Calculations on one Ne atom in Si32P4O74 model of phosphosilicate glass with one phosphorus atom per eight silicon atoms (at one cell's bottleneck, in a ring of 9 Si, 1 P and 10 O atoms, centred 2.21 Å from the nearest atom of the undisturbed glass, closest contact Ne to O 2.49 Å) with r2SCAN+rVV10 (remark: the glass is a bond-switching model) yield a length of the hop over the barrier of 5.7 Å, a largest net move of an atom of the glass in the hop over the barrier of 0.1 Å, a barrier of that single hop from its shallower side (at coarser settings) of 0.41 eV and a barrier of that single hop from its deeper side (at coarser settings) of 0.41 eV.

With r2SCAN+rVV10, we obtain for one Ne atom in organosilicate glass (SiCOH) with one methyl group to each Si (modelled as Si22C22O33H66) (at one cell's bottleneck, centred 1.44 Å from the nearest atom of the undisturbed glass, closest contact Ne to H 2.37 Å) (remark: the glass is a bond-switching model) a length of the hop over the barrier of 4.0 Å, a largest net move of an atom of the glass in the hop over the barrier of 1.1 Å, a barrier of that single hop from its shallower side (at coarser settings) of 0.12 eV and a barrier of that single hop from its deeper side (at coarser settings) of 0.24 eV.